Computed values

| crystal | case | functional | remark | result |
|---|---|---|---|---|
| reaction H2O* + O* → 2 OH* on Si-terminated HfSi(210) (axes b < c < a) | - | rev-vdW-DF2 | - | O-H distance in the transition state (breaking bond) 1.32 Å; H-O distance in the transition state (forming bond) 1.13 Å; magnitude of the transition state's imaginary frequency (rigid slab) 524 cm-1; net Bader charge on the adsorbate in the transition state -1.47 e; zero-point correction to the forward barrier -0.10 eV |
| dissociation of adsorbed CH3OH to adsorbed CH3O and H on Rh(111) with 1.9 preadsorbed acetylacetonate ligands per nm² | 1.57 nm² cell, acac: acetylacetonate | rev-vdW-DF2 | the barrier may be too high, as the path starts above the reactants' lowest state | O-H distance in the transition state (breaking bond) 1.53 Å; magnitude of the transition state's imaginary frequency (rigid slab) 765 cm-1; net Bader charge on the adsorbate in the transition state -0.33 e; zero-point correction to the forward barrier -0.25 eV |
| reaction HCOOH* → HCOO* + H* on Ru(10-15) precovered with 1.2 DMBD per nm² | 1.69 nm² cell, dmbd: 2,3-dimethylbutadiene | rev-vdW-DF2 | - | O-H distance in the transition state (breaking bond) 1.32 Å; magnitude of the transition state's imaginary frequency (rigid slab) 1084 cm-1; net Bader charge on the adsorbate in the transition state -0.38 e; zero-point correction to the forward barrier -0.18 eV |
| H2O* dissociation to OH* + H* on CO/Mo(110) with 12.5 CO species/nm² | periodic surface cell of 1.12 square nanometres | rev-vdW-DF2 | - | O-H distance in the transition state (breaking bond) 1.22 Å; magnitude of the transition state's imaginary frequency (rigid slab) 1224 cm-1; net Bader charge on the adsorbate in the transition state -0.27 e; zero-point correction to the forward barrier -0.20 eV |
| reaction Hacac* → acac* + H* on Al/Cu-terminated η2-CuAl(001) (axes b < c < a) | Hacac: acetylacetone (enol), acac: acetylacetonate | rev-vdW-DF2 | the surface itself rearranges | O-H distance in the transition state (breaking bond) 1.41 Å; magnitude of the transition state's imaginary frequency (rigid slab) 1029 cm-1; net Bader charge on the adsorbate in the transition state -2.22 e; zero-point correction to the forward barrier -0.20 eV |